At the DFT-r2SCAN level, AgPtSc2 [P4/mmm] shows an ε′(633 nm) of -5.3 and an ε2 at 633 nm of 6.9.
At the DFT-r2SCAN level, Zn2AgBa3 [P4/mmm] shows an ε′(633 nm) of -0.52 and an ε2 at 633 nm of 8.5.